[PET-MAD, harmonic, on a structure that the potential relaxed and DFT didn't] orthorhombic Mg1 Ru2 Se5 [Pmn2₁]: lowest optical phonon at Γ (negative if imaginary) by a learned potential = 15 cm⁻¹, highest phonon at Γ without the LO shift by a learned potential = 327 cm⁻¹, lowest phonon among the waves that double the cell (negative if imaginary) by a learned potential = 6 cm⁻¹, most imaginary phonon (negative, or 0 if there is none) by a learned potential = 0 cm⁻¹, top of the phonon spectrum by a learned potential = 335 cm⁻¹, mean phonon frequency by a learned potential = 188 cm⁻¹
[r2SCAN+rVV10] hexagonal Pa2 Sb1 Te1 [P6₃/mmc]: largest atomic moment = 1.04 μB, magnetisation = 0.00 T, size of the spin polarisation at Fermi level = 0.00 %, lead of parallel spins over the best other order = -13.9 meV per magnetic atom
[r²SCAN] orthorhombic perovskite SrRuO₃, (120) facet: surface energy = 1.47 J/m2
[r²SCAN] orthorhombic Ni3 P4 S2 Sc6 [Cmcm]: volume = 16.1 Å³/atom
[r2SCAN+rVV10] monoclinic Co1 Ga1 Se3 [C2/c]: net moment = 0.00 μB/atom
[r²SCAN] orthorhombic Ir3 Mn5 [Pbam]: largest atomic moment = 3.64 μB, magnetisation = 0.38 T, size of the spin polarisation at Fermi level = 34 %, lead of parallel spins over the best other order = -320 meV per magnetic atom
[r²SCAN] monoclinic La2 O5 Zr1 [P2₁/m]: density = 5.93 g/cm³, energy above competing phases = 10 meV/atom, cohesive energy = 7.22 eV/atom
[HSE] rhombohedral O6 Sc1 Y3 [R3]: calculated band gap = 6.21 eV
[r2SCAN+rVV10] Y2MnBBi [P4/mmm]: largest atomic moment = 1.88 μB, magnetisation = 0.04 T, size of the spin polarisation at Fermi level = 8 %, lead of parallel spins over the best other order = -33 meV per magnetic atom
[r2SCAN+U] hexagonal Ge1 Ni2 O5 Zn1 [P6₃/mmc]: volume = 9.9 Å³/atom
[r²SCAN] orthorhombic Ga2 Ge2 Ta1 [Pmma]: volume = 18.1 Å³/atom
[r²SCAN] hexagonal As1 Pt1 Y1 [P6₃/mmc]: volume = 20.3 Å³/atom